Calculated properties

compound, symmetry, case, experiment, method, remark, result
(112̄0)-oriented ZnAg₂La surface, R3̄m, d_slab = 11.4 Å, -, PBEsol, -, surface energy σ 1.05 J/m2
(101̄0)-oriented Ni₂Fe surface, P6̄2m, d_slab = 5.9 Å, -, r²SCAN, doubtful: it includes the strain energy of another functional's geometry, surface energy σ 2.22 J/m2
Ga₆Fe₆Sc, C2/m, "point defect Hg_Ga (site 2 of 3), 1 out of 12", -, PET-OMat-S (machine-learned potential), -, ΔE_sub 1.47 eV
Pd4Ag, R-3m, "(10-11) surface, 4.8 Å film", -, BEEF-vdW, -, E_vac − EF 5.23 eV
KMg2Cd2As3, R-3m, "(11-20) surface, 8.8 Å film", -, LDA, doubtful: it includes the strain energy of another functional's geometry, surface energy σ 0.59 J/m2
MgScPt, Pnma, -, -, rev-vdW-DF2, -, mean density of states in a window of roughly ±0.4 eV centred on EF 0.657 states/eV per atom
Li2BaMg2Si2, R-3m, "(10-10) surface, 3.9 Å film", -, r²SCAN, -, E_vac − EF 2.46 eV
(001)-oriented ScBN₂ surface, C2/m, d_slab = 9.8 Å, -, PBEsol, -, mean density of states in a window of roughly ±0.2 eV centred on EF 0.132 states/eV per atom
AgCuAu2Sn2, Cmme, "(110) surface, 10.6 Å film", -, BEEF-vdW, -, mean density of states in a window of roughly ±0.2 eV centred on EF 0.374 states/eV per atom
(100)-oriented FeMnYSi₂ surface, I4̄m2, d_slab = 5.8 Å, -, r²SCAN, -, magnetic moment per atom 1.00 μ_B/atom
NiPd2Zn3, P4/mmm, -, -, SG4, -, theoretical band gap 0.00 eV
TiZr₂S₆, -, "neutral point defect Vac_Zr in a sheet, 27-atom supercell", -, MGGAC, doubtful, electron affinity χ 5.74 eV
BaSr2Cu, R3m, "Na substituting for Sr (site 1 of 2), 1 in 14", -, PET-MAD-S 1.6 (machine-learned potential), -, ΔE_sub 0.68 eV
SnZnKCs, Amm2, "point defect Na_K, 1 out of 8", -, PBEsol, -, ΔE_sub 0.25 eV
ScV2B6, P6/mmm, "Nb substituting for V, 1 in 12", -, SevenNet-0 (machine-learned potential), -, ΔE_sub -0.29 eV
Ta₂PtSe₆, C2/m, -, -, HSE06+D3(BJ), -, mean density of states in a window of roughly ±0.2 eV centred on EF 0.138 states/eV per atom
(100)-oriented Mo₈W₂Nb surface, C2/m, d_slab = 16.8 Å, -, BLYP, doubtful: it includes the strain energy of another functional's geometry, surface energy σ 2.85 J/m2
(001)-oriented FeGeO₃ clinopyroxene surface, -, d_slab = 10.0 Å, -, r2SCAN+rVV10, -, electron affinity χ 4.53 eV
MgSn2O3, Pmm2, -, -, HSE06+D3, -, theoretical minimum direct energy gap 2.278 eV
Ta4AlC3, P63/mmc, -, -, vdW-DF3-opt1, -, mean density of states in a window of roughly ±0.4 eV centred on EF 0.308 states/eV per atom
CuYC, P4₂/mmc, -, -, r²SCAN, -, mean density of states in a window of roughly ±0.4 eV centred on EF 0.304 states/eV per atom
chalcopyrite ZnSiAs2, I-42d, "Br substituting for As, 1 in 16", -, PET-OMAD-S (machine-learned potential), -, ΔE_sub 1.20 eV
1T-PtS2, P-3m1, -, band gap = 0.95 eV (layer-type structure), r²SCAN, -, theoretical width of the largest electronic gap close to EF 0.783 eV; theoretical electronic gap between occupied and empty levels 0.783 eV
3R-AlAgO₂, -, "point defect Ni_Al, 25% Ni doping", -, PBEsol, -, cell spin magnetic moment 1 μ_B; largest single-site spin moment (m_max) 0.759 μ_B